DFT results

Task: estimate the PET-OMat-S (machine-learned potential) result for monoclinic Co2AlSiGe (Cm).
Answer: V/N 13.1 Å³ per atom

Task: estimate the HSE06 result for orthorhombic CdHg2Se3 (Cmc21).
Answer: V/N 29.3 Å³ per atom

Task: estimate the r2SCAN result for orthorhombic Cs2Zn7CdP2As4 (Fmm2).
Answer: V/N 23.2 Å³ per atom

Q: What does PBEsol give for rhombohedral NiAgCu2 (R3m)?
A: The V/N is 12.5 Å³ per atom.

Q: What does r2SCAN give for orthorhombic LaYPd2In4 (Amm2)?
A: The V/N is 22.9 Å³ per atom.

Task: estimate the PBEsol result for rhombohedral TiW3 (R-3m).
Answer: V/N 15.6 Å³ per atom

Q: What does PET-OMat-S (machine-learned potential) give for Cr2AlC (R3m)?
A: The V/N is 11.1 Å³ per atom.

Q: What does PET-OMat-S+D3(BJ) (machine-learned potential) give for orthorhombic SrYAgSSe2 (Cmcm)?
A: The V/N is 23.6 Å³ per atom.

Task: estimate the SG4 result for NbWOs6 (P-3m1).
Answer: V/N 14.5 Å³ per atom

Q: What does r2SCAN give for monoclinic Ga4NP2As (Cm)?
A: The V/N is 18.3 Å³ per atom.

Task: estimate the PET-OMat-S (machine-learned potential) result for orthorhombic CeIrGa3 (Fmm2).
Answer: V/N 19.5 Å³ per atom

Task: estimate the r2SCAN+rVV10 result for ScZr3In3 (P63/m).
Answer: V/N 22.5 Å³ per atom

Task: estimate the PBEsol result for tetragonal CoPt4 (I4/m).
Answer: V/N 14.3 Å³ per atom

Q: What does r2SCAN give for Y2ScCu3 (P4/mmm)?
A: The V/N is 19.5 Å³ per atom.

Q: What does r2SCAN give for orthorhombic BaSrZnP2 (Cmc21)?
A: The V/N is 27.0 Å³ per atom.

Q: What does MACE-MPA-0 (machine-learned potential) give for orthorhombic AlInCu (Ima2)?
A: The V/N is 17.5 Å³ per atom.

Task: estimate the PBEsol+D3 result for BeCdSnSiP4 (I-4).
Answer: V/N 20.0 Å³ per atom

Task: estimate the EAM (force field) result for Fe2Co2Al7 (C2/m).
Answer: V/N 15.1 Å³ per atom

Q: What does LDA give for orthorhombic CaSr3Pd (Fmm2)?
A: The V/N is 37.9 Å³ per atom.

Q: What does PBEsol give for cubic TiCrMnAl (F-43m)?
A: The V/N is 13.2 Å³ per atom.

Task: estimate the r2SCAN result for monoclinic Ca4H3F5 (Pm).
Answer: V/N 12.1 Å³ per atom

Q: What does r2SCAN give for tetragonal Ac4Ag4O4SeS3 (I4mm)?
A: The V/N is 20.4 Å³ per atom.

Q: What does PBEsol give for orthorhombic Li2Sr2AsP (Pmc21)?
A: The V/N is 21.8 Å³ per atom.

Task: estimate the r2SCAN result for tetragonal Rb2TeBr4I2 (I4/m).
Answer: V/N 39.1 Å³ per atom